Calculated properties

## Np2O2IBr [Imma]
SevenNet-l3i5 (machine-learned potential) results
remark: doubtful: it includes the strain energy of another functional's geometry
NpOI–NpOBr mixing energy (P4/nmm endmembers as reference): -2.314 meV per atom